With GGA-PBEsol, we obtain for AuCo$_{3}$Ca$_{2}$ in #166 ((10-10) in-plane biaxial strain of +2%, no out-of-plane cell relaxation) an electronic DOS in a window of about ±0.2 eV centered on the Fermi energy of 0.832 states/eV per atom, a spin polarization around the Fermi energy of -59.70 %, a largest single-site spin moment (m$_{max}$) of 1.459 μ_B, a strain-induced change in total energy of 8.996 meV/atom and a mean biaxial stress (tension positive) of 4.202 GPa.
With GGA-PBEsol, we obtain for RbLiCd3O4 in Cm (remark: without LO-TO splitting) a highest phonon wavenumber at q = 0 (without LO–TO splitting) of 502 cm⁻¹.
With PET-OMat-S (machine-learned potential), we obtain for AgNa$_{4}$I$_{5}$ in #71 (remark: without LO-TO splitting) a highest phonon wavenumber at q = 0 (without LO–TO splitting) of 155 cm⁻¹.
With HSE, we obtain for Ag$_{2}$Cu$_{3}$Ir in #164 a computed E$_{gap}$ of 0.0 eV.
With GGA-PBEsol, we obtain for CaCdCu4 in F-43m a free-carrier plasma energy averaged over all directions of 5.482 eV, a ⟨ρλ⟩ (orientational average) of 9.739 10⁻¹⁶ Ω m², a Hill-averaged Poisson ratio of 0.323, a speed of sound (longitudinal, polycrystalline) of 4.485 km s⁻¹, a polycrystalline shear wave velocity of 2.293 km s⁻¹ and a Debye temperature derived from elastic moduli of 309.9 K.
With Hartree-Fock, we obtain for BiNa$_{4}$K$_{2}$As in #25 an atomic volume of 36 Å3/atom.
With MACE-MPA-0+D3(BJ) (machine-learned potential), we obtain for Ga$_{4}$In$_{2}$TeS$_{3}$Se$_{2}$ in #8 a Voigt–Reuss–Hill shear modulus of 12.14 GPa, a Young's modulus (Voigt–Reuss–Hill average) of 31.72 GPa, a highest zone-center phonon frequency of the computed cell of 320.1 cm⁻¹, a ΔE$_{mix}$ vs. Cm InGa$_{2}$Te$_{2}$Se and Cm InGa$_{2}$S$_{2}$Se of 1.422 meV/atom and a Hill-averaged Poisson ratio of 0.306.
With r²SCAN, we obtain for Ni$_{5}$Hf in #216 (remark: without LO-TO splitting) a highest phonon wavenumber at q = 0 (without LO–TO splitting) of 410 cm⁻¹.